Simulation summary

DFT (LDA) predicts that Zr₂TiCo₃Cu₆ (Fmmm, No. 69) (remark: doubtful: it includes the strain energy of another functional's geometry) has an energy of mixing ΔE_mix (reference states: ZrCoCu₂ and TiCoCu₂, both in space group I4/mmm) of 9.212 meV atom⁻¹.